Simulation summary

compound, symmetry, case, functional, remark, result
N₂Si, Pa3̄, "(100) facet, outermost layer N, subsurface Si", r2SCAN, -, energy of occupied surface states above the valence band maximum 0.70 eV; offset of the empty surface band minimum below the bulk CBM 1.16 eV; tensile surface stress τ averaged over in-plane directions 4.7 N/m
cubic perovskite KMnF3, Pm-3m, "(210) surface, ending in half a plane of KF over MnF2", r²SCAN+U, -, energy of occupied surface states above the valence band maximum 0.25 eV; offset of the empty surface band minimum below the bulk CBM 0.98 eV; tensile surface stress τ averaged over in-plane directions 0.4 N/m
B₄BaBi₂O₁₀, P2₁/c, "(010) facet, outermost layer half a layer of O, subsurface O, BaBO₂, B, BO, Bi, O, Bi, BO, 2 O, 2 O, BO, Bi, O, Bi, BO, B, BaBO₂, O and 4 O", r2SCAN, -, energy of occupied surface states above the valence band maximum 0.72 eV; offset of the empty surface band minimum below the bulk CBM 0.58 eV; tensile surface stress τ averaged over in-plane directions 0.3 N/m
Co₃Mg₂O₈, P1̄, "(011) facet, outermost layer O, subsurface O and MgCo", r²SCAN+U, -, energy of occupied surface states above the valence band maximum 0.29 eV; tensile surface stress τ averaged over in-plane directions 1.2 N/m
cristobalite-like germanium diselenide, I4̄2d, "(110) facet, outermost layer half a layer of GeSe₂, subsurface GeSe₂", r²SCAN+rVV10, -, energy of occupied surface states above the valence band maximum 0.14 eV; tensile surface stress τ averaged over in-plane directions 0.4 N/m
NbO₆ScSr₂, P2₁/c, "(010) facet, outermost layer 2 O, subsurface Sr₂ScNbO₂", r2SCAN, -, energy of occupied surface states above the valence band maximum 0.46 eV; tensile surface stress τ averaged over in-plane directions 0.9 N/m
ullmannite-type BiIrS, -, "(210) facet, outermost layer Ir, subsurface Bi₂S₂", r2SCAN, -, energy of occupied surface states above the valence band maximum 0.11 eV; offset of the empty surface band minimum below the bulk CBM 0.27 eV; tensile surface stress τ averaged over in-plane directions 0.5 N/m
B1 strontium sulphide, -, "(110) facet, outermost layer SrS, subsurface SrS", r²SCAN+rVV10, -, energy of occupied surface states above the valence band maximum 0.58 eV; tensile surface stress τ averaged over in-plane directions 0.6 N/m
Nb2P4O15, P21, "(001) surface, ending in O over 2 O", r2SCAN, -, energy of occupied surface states above the valence band maximum 1.00 eV; offset of the empty surface band minimum below the bulk CBM 0.16 eV; tensile surface stress τ averaged over in-plane directions 0.0 N/m
4H-zinc sulphide, -, "(101̄0) facet, outermost layer ZnS, subsurface Zn₂S₂", r2SCAN, -, energy of occupied surface states above the valence band maximum 0.35 eV; tensile surface stress τ averaged over in-plane directions -0.1 N/m
orthorhombic barium metaniobate, C222₁, "(110) facet, outermost layer 2 O, subsurface Ba", r2SCAN, -, energy of occupied surface states above the valence band maximum 0.25 eV; tensile surface stress τ averaged over in-plane directions -1.1 N/m
AgBaLaTe₃, Cmcm, "(010) facet, outermost layer Ba, subsurface 2 Te", r²SCAN+rVV10, -, energy of occupied surface states above the valence band maximum 0.12 eV; tensile surface stress τ averaged over in-plane directions -0.5 N/m
B₃H₃O₇Zn, P2₁/c, "(100) facet, outermost layer O, subsurface BH", r2SCAN, -, energy of occupied surface states above the valence band maximum 0.46 eV; tensile surface stress τ averaged over in-plane directions -0.1 N/m
CsDyZnSe3, Cmcm, "(011) surface, ending in Zn over Se, Se, Se and Cs", r²SCAN+rVV10, 4f levels left out, energy of occupied surface states above the valence band maximum 0.12 eV; tensile surface stress τ averaged over in-plane directions 0.3 N/m
BiGd₃O₇, P1̄, "(001) facet, outermost layer half a layer of Bi, subsurface 2 O", r2SCAN, -, energy of occupied surface states above the valence band maximum 0.23 eV; tensile surface stress τ averaged over in-plane directions -0.7 N/m
AgZnScF6, P-31c, "(10-12) surface, ending in 2 F over 2 F and ZnSc", r2SCAN, -, energy of occupied surface states above the valence band maximum 0.23 eV; tensile surface stress τ averaged over in-plane directions 0.4 N/m